First-principles data

Q: What does rev-vdW-DF2 give for the band of the O-H stretch of weakly hydrogen-bonded OH bonded to Si (the higher in wavenumber of 2 such; one mode per cell) at the reacting site after the step O-SiMe3* + ZnEt2 → O-ZnEt* + SiMe3Et (earlier: SiMe3(NMe2) binds at O-H and loses NMe2 as HNMe2) on SiO2(101) (α-cristobalite, 4.9 single silanols/nm²) (1.6 nm² supercell) (remark: the product may have lower forms)?
A: The average length of the stretching bonds is 0.974 angstrom.

Task: estimate the r2SCAN+rVV10 result for the band of the Hf-O stretch of O bonded to Hf and Mo (mixed with the Hf-O stretch of OH bonded to three Hf; the lower in wavenumber of 2 such; one mode per cell) at the reacting site after the step O-H* + O-MoO2Cl* → (O)2MoO2* + HCl (earlier: MoO2Cl2 binds at O-H and loses Cl as HCl) on hydroxyl-terminated monoclinic HfO2(-111) with 2.3 terminal and 2.3 bridged OH per nm² (1.3 nm² supercell) (remark: other bonds also changed, which the equation doesn't show; the product may have lower forms).
Answer: average length of the stretching bonds 2.113 angstrom and axial component of the bond's Cartesian interatomic force constant 5.3 eV/Å²

Q: What does GGA-PBEsol give for the band of the symmetric Ru-O stretch of O bonded to two Ru (one mode per cell) at the reacting site after the step RuO4 → RuO3* + O* on bare Ru(0001) (1.0 nm² cell) (remark: the product may have lower forms)?
A: The average length of the stretching bonds is 1.864 angstrom.

Q: What does GGA-PBEsol give for the band of the Hf-O stretch of OH bonded to Hf and Zr (mixed with the bend of OH bonded to Hf and Zr; Hf-O stretch of O bonded to Hf and two Zr; one mode per cell) at the reacting site after the step O-H* + HfCl4 → O-HfCl3* + HCl on hydroxylated m-ZrO2(-111) with 4.5 bridging OH/nm² (1.3 nm² supercell) (remark: the product may have lower forms)?
A: The average length of the stretching bonds is 2.060 angstrom.